Computed values

[PBE+D3(BJ)] HfSbCl (P3m1), two-dimensional structure, 1-layer: density of electronic states g(E) within roughly 0.2 eV on either side of the Fermi level = 0.540 states/eV per atom
[r2SCAN+rVV10] B20 PtAl (P213), (001) surface, 9.8 Å film: density of electronic states g(E) within roughly 0.2 eV on either side of the Fermi level = 0.280 states/eV per atom